Calculated properties

When Ca3SnTe4 (Cmmm, #65) is calculated with r2SCAN+rVV10, the calculated band-gap energy is 1.9 eV.

We ran r2SCAN on the (310) surface of antiperovskite Sc3InN (Pm-3m) and found that its specific surface energy is 1.8 J/m^2.

When Sc3InO2 (Pmmn, #59) is calculated with r2SCAN+rVV10, the atomic volume is 18 Å3/atom.

We ran r2SCAN on Zr3N2 (R-3c, #167) and found that its elongation of the crystal's equilibrium form is 1.13, its Wulff shape flatness is 1, its area-weighted mean surface energy from the Wulff construction is 2.023 J/m^2, its E_f of a 5 nm nanoparticle is -1.346 eV atom⁻¹ and its Wulff crystal sphericity is 0.94.

When Sc2CuSe (Cmcm, #63) is calculated with r2SCAN, the mass per unit volume is 5.05 g/cc, the energy above the lowest-energy combination of other phases is 18 meV per atom, the cohesive energy per atom is 4.65 eV atom⁻¹ and the DOS at the Fermi level is 0.53 per eV per atom.

We ran r2SCAN+rVV10 on La2Si5 (Cmmm, #65) and found that its E_form is -0.4 eV atom⁻¹.

We ran r2SCAN on Zr2CN (R-3m) and found that its shear modulus is 180 GPa and its elastic modulus (E) is 435 GPa.

We ran r2SCAN+rVV10 on Gd2Hg (I4/mmm, #139) and found that its magnetic moment is 5.4 Bohr magnetons per atom.

When beryllium dissolved at low concentration in ScHf4N5 (R-3m, #166) is calculated with r2SCAN, the dissolution energy of beryllium is 0.11 eV, the solution enthalpy ΔH_sol of Be at the solid solubility limit is 0.97 eV and the volume change per Be solute atom is -3.6 Å^3.

We ran the study of a defect (r2SCAN, along one configuration coordinate) on a substitutional antimony impurity at the tin site in Be2SnSiAs4 (I-4, #82) and found that its full width at half maximum of the defect emission at 300 K is 0.16 eV.

When Bi4As2Se3 (P-3m1, #164) is calculated with r2SCAN+rVV10, the bulk modulus K is 43 GPa.

When Mo2Cr (Cmcm) is calculated with r2SCAN, the atomic volume is 14 Å3/atom.